Simulation summary

AgAl3As2Se2 (space group P-4m2), I substituting for Se, 12.5% I
functional: PBEsol
calculated width of the largest electronic gap close to E_F: 0.990 eV
calculated electronic gap between occupied and empty levels: 0.000 eV